Simulation summary

According to r2SCAN+rVV10, LaSeS$_5$ (P1, no. 1) has a theoretical density of 3.41 g cm⁻³, a formation energy ΔE$_{cp}$ relative to the most competing phases of 218 meV atom⁻¹ and an atomization energy per atom of 3.91 eV atom⁻¹.
At the DFT (r2SCAN) level, Ba2CoWO6 (Fm-3m) shows a theoretical density of 7.66 g cm⁻³, a formation energy ΔE$_{cp}$ relative to the most competing phases of -20 meV atom⁻¹ and an atomization energy per atom of 6.00 eV atom⁻¹.
According to PBE0, the lithium tantalum niobium oxide Li$_8$TaNb$_7$O$_{24}$ (R3, no. 146) has a theoretical density of 5.01 g cm⁻³.
According to r2SCAN+U, the chromium titanium fluoride CrTi$_7$F$_{24}$ (P-1, no. 2) has a theoretical density of 3.26 g cm⁻³ and a formation energy ΔE$_{cp}$ relative to the most competing phases of 1 meV atom⁻¹.
According to DFT (r2SCAN), Mn3InC (Pm-3m) has a theoretical density of 7.10 g cm⁻³, a formation energy ΔE$_{cp}$ relative to the most competing phases of -44 meV atom⁻¹, an atomization energy per atom of 4.05 eV atom⁻¹ and a DOS at E$_F$ of 0.47 per eV per atom.
According to DFT (r2SCAN), the zirconium nitride Zr$_{15}$N$_{16}$ (P-1, no. 2) has a theoretical density of 6.91 g cm⁻³, a formation energy ΔE$_{cp}$ relative to the most competing phases of 10 meV atom⁻¹, an atomization energy per atom of 7.14 eV atom⁻¹ and a DOS at E$_F$ of 0.29 per eV per atom.
According to DFT (r2SCAN), Al$_3$SeS$_3$ (I-43m, no. 217) has a theoretical density of 3.33 g cm⁻³, a formation energy ΔE$_{cp}$ relative to the most competing phases of 187 meV atom⁻¹, an atomization energy per atom of 4.11 eV atom⁻¹ and a DOS at E$_F$ of 0.23 per eV per atom.
At the DFT (r2SCAN) level, the bismuth gallium oxide BiGaO$_3$ (Pcca, no. 54) shows a theoretical density of 7.80 g cm⁻³, a formation energy ΔE$_{cp}$ relative to the most competing phases of 16 meV atom⁻¹ and an atomization energy per atom of 4.41 eV atom⁻¹.
At the DFT (r2SCAN) level, kesterite-type InZn$_2$CuS$_4$ shows a theoretical density of 4.46 g cm⁻³, a formation energy ΔE$_{cp}$ relative to the most competing phases of 4 meV atom⁻¹ and an atomization energy per atom of 3.44 eV atom⁻¹.
At the DFT (r2SCAN) level, intermetallic Ir$_2$GaSn$_2$ (P6$_3$/mmc, no. 194) shows a theoretical density of 11.69 g cm⁻³, an atomization energy per atom of 4.90 eV atom⁻¹ and a DOS at E$_F$ of 0.452 per eV per atom.
At the DFT (r2SCAN) level, Y$_{15}$VO$_{32}$ (Cm, no. 8) (spin polarisation off) shows a theoretical density of 5.13 g cm⁻³ and an atomization energy per atom of 6.45 eV atom⁻¹.
At the DFT (r2SCAN) level, intermetallic Mn$_4$Fe$_3$Al (R-3m, no. 166) shows a theoretical density of 6.76 g cm⁻³, a formation energy ΔE$_{cp}$ relative to the most competing phases of 147 meV atom⁻¹, an atomization energy per atom of 3.76 eV atom⁻¹ and a DOS at E$_F$ of 0.73 per eV per atom.
At the DFT (r2SCAN) level, the hafnium titanium arsenide HfTiAs (Pnma, no. 62) shows a theoretical density of 9.64 g cm⁻³, a formation energy ΔE$_{cp}$ relative to the most competing phases of -75 meV atom⁻¹, an atomization energy per atom of 5.63 eV atom⁻¹ and a DOS at E$_F$ of 0.62 per eV per atom.
According to DFT (r2SCAN), Zr$_7$RhGe$_8$O$_{32}$ (P1, no. 1) has a theoretical density of 6.07 g cm⁻³, a formation energy ΔE$_{cp}$ relative to the most competing phases of 61 meV atom⁻¹ and an atomization energy per atom of 6.05 eV atom⁻¹.
According to DFT (r2SCAN), Al48HfGe11O96 (C2/m) has a theoretical density of 4.07 g cm⁻³, a formation energy ΔE$_{cp}$ relative to the most competing phases of 22 meV atom⁻¹ and an atomization energy per atom of 6.15 eV atom⁻¹.
According to DFT (r2SCAN), ZnCN$_2$ (I-42d, no. 122) has a theoretical density of 3.35 g cm⁻³, a formation energy ΔE$_{cp}$ relative to the most competing phases of -131 meV atom⁻¹ and an atomization energy per atom of 4.81 eV atom⁻¹.